ordered Rb0.5K0.5P3 in #97; PBEsol (remark: without LO-TO splitting); highest optical phonon frequency at Γ: 781 cm^-1
Ta2Mo5 in #12; PET-OMAD-S (machine-learned potential) (remark: without LO-TO splitting); highest optical phonon frequency at Γ: 259 cm^-1
Fe2Pt2PdNi in #99; PET-OMat-S (machine-learned potential) (remark: without LO-TO splitting); highest optical phonon frequency at Γ: 281 cm^-1
Ca2PdCuP2 in P-6m2; PET-OMAD-S (machine-learned potential) (remark: without LO-TO splitting); highest optical phonon frequency at Γ: 360 cm^-1
In2Al4N5As in P3m1; PET-OMat-S (machine-learned potential) (remark: without LO-TO splitting); highest optical phonon frequency at Γ: 751 cm^-1
Nb6IrCo in #139; PET-OMat-S (machine-learned potential) (remark: without LO-TO splitting); highest optical phonon frequency at Γ: 240 cm^-1
C2As2F12N2Te4 in #14; rVV10 (remark: without LO-TO splitting); highest optical phonon frequency at Γ: 2295 cm^-1
Li2RhGa in #216, +2.4% biaxial strain in the (001) plane; LDA (remark: without LO-TO splitting); highest optical phonon frequency at Γ: 444 cm^-1
Pu2O2S in P-3m1, +1.6% uniaxial strain along [0001]; optPBE-vdW (remark: without LO-TO splitting); highest optical phonon frequency at Γ: 383 cm^-1
ordered Ge0.5Si2.5N4 in #82; PBEsol (remark: without LO-TO splitting); highest optical phonon frequency at Γ: 936 cm^-1
BaMn4O7 in #176; SevenNet-0 (machine-learned potential) (remark: not the ground state; without LO-TO splitting); highest optical phonon frequency at Γ: 556 cm^-1
BaSn2O5 in #12; PET-OMat-S (machine-learned potential) (remark: without LO-TO splitting); highest optical phonon frequency at Γ: 752 cm^-1
Mn2Zn2N in #123; MACE-MPA-0 (machine-learned potential) (remark: without LO-TO splitting); highest optical phonon frequency at Γ: 519 cm^-1
Zn6SnSiNF in F-43m; PET-MAD-S 1.6 (machine-learned potential) (remark: without LO-TO splitting); highest optical phonon frequency at Γ: 349 cm^-1
Hf3NbMn4 in #47; MACE-MPA-0 (machine-learned potential) (remark: without LO-TO splitting); highest optical phonon frequency at Γ: 213 cm^-1
ordered Zn0.5Hg0.5S0.5Se0.5 in #156; Stillinger-Weber (force field) (remark: without LO-TO splitting); highest optical phonon frequency at Γ: 409 cm^-1